We ran r2SCAN+D3(BJ)-ATM on cadmium mercury telluride (CdHg3Te4) in R3m and found that its mean atomic volume is 34.9 Å^3/atom.
When In3PSb2 in Pmm2 is calculated with TM (remark: doubtful: it includes the strain energy of another functional's geometry), the formation enthalpy is -0.03 eV atom⁻¹.
We ran r2SCAN on Na2SiSeO6 in R3 (biaxially strained by +1.5% in the (11-20) plane) and found that its length of lattice vector c is 16.06 Å, its ρ_calc is 3.846 g/cm^3, its nearest-neighbor distance averaged over all atoms is 1.885 Å, its shortest Si nearest-neighbour distance is 1.777 Å, its distance from Si to its farthest first-shell neighbor is 1.820 Å and its strain component in the direction normal to (11-20) is -0.690 %.
When MgHf3As4 in Pm-3m is calculated with PBEsol, the formation enthalpy is -0.87 eV atom⁻¹.
When La2AuZnSi2 in P-6m2 is calculated with PBEsol, the DOS near E_F (about ±0.2 eV) is 0.898 states/eV per atom, the VRH shear modulus G is 45.22 GPa, the E_Hill is 116.0 GPa, the elastic stiffness c11 is 167.7 GPa, the elastic stiffness c12 is 63.21 GPa and the elastic stiffness c13 is 64.03 GPa.
We ran PBEsol on RbScTe2 in R-3m (+0.5% uniaxial strain along [1-100]) and found that its E_strain is 0.112 meV atom⁻¹ and its uniaxial stress (+ tensile, − compressive) is 0.219 GPa.
When Ag5H3F2 in C2/m is calculated with r2SCAN, the formation enthalpy is -0.33 eV atom⁻¹.
When rubidium thallium indium oxide (Rb2TlInO4) in P2/m is calculated with r2SCAN+D4, the formation enthalpy is -1.46 eV atom⁻¹.